Simulation summary

When SiClI$_3$ on (110)-oriented tetragonal MoSi$_2$ with a mixed Mo/Si terminating layer is calculated with RPBE//rev-vdW-DF2 (remark: the same calculation in rev-vdW-DF2 missed its lab check), the adsorption energy (negative if bound) is -1.43 eV and the formation energy (against HCl(g), SiH4(g), HI(g) and H2(g)) is -3.83 eV.